* K$_2$NbO$_6$Ru (Fm-3m): r2SCAN calculated band gap E$_g$ 0.00 eV
* RbSeTeY (R3m): rev-vdW-DF2 atomic volume 33.3 A^3/atom
* H$_6$InLiRu (P312): PBEsol elastic constant C$_{13}$ 8.17 GPa, elastic constant C$_{33}$ 49.73 GPa, elastic constant C$_{44}$ 2.47 GPa, Poisson's ratio (Voigt–Reuss–Hill average) 0.377
* AlGaN$_2$ (P2/m): PBEsol crystallographic density D$_x$ 5.852 g/cm^3, mean nearest-neighbour distance 2.054 Å, lattice parameter along the a axis 5.067 Å, b-axis lattice constant 2.924 Å, c-axis lattice parameter 7.165 Å, conventional-cell β 90.02 °
* Al$_2$Ru$_3$Ta (P4/mmm): MS0 atomic volume 14.1 A^3/atom
* CaCuPN (P4/nmm): LDA atomic volume 13.6 A^3/atom
* AsLaNRu (P4/nmm): HSE06 minimum optical phonon frequency ω$_{min}$ at the Γ point (imaginary modes negative) 79.19 1/cm
* Pb$_3$SSe$_2$ (C2/c): CAM-B3LYP atomic volume 29.2 A^3/atom
* Ge$_3$Si (P-4m2), external pressure of 8 GPa: r2SCAN volume change -8.174 %
* BaIrRhB2 (F222): vdW-DF-cx density of states within about 0.4 eV of the Fermi energy 0.267 states/eV per atom
* Ge$_3$Se$_2$Sn$_3$Te$_4$ (Cm): rVV10 (remark: doubtful: the cell's symmetry or starting geometry may have kept it from a lower structure; without LO-TO splitting) highest Γ-point phonon frequency 161 1/cm
* AgTi$_5$ (Cmmm): r2SCAN atomic volume 17.2 A^3/atom
* CuMg$_4$Tl (I422): HSE06 atomic volume 21.4 A^3/atom
* ClHIn (I4/mmm), external pressure of 6 GPa: r2SCAN-L atomic volume 18.7 A^3/atom
* O$_4$PbZn$_3$ (P-4m2): revTPSS formation enthalpy -1.19 eV atom⁻¹
* AgLi$_2$Y$_3$ (P4/mmm): r2SCAN calculated band gap E$_g$ 0.00 eV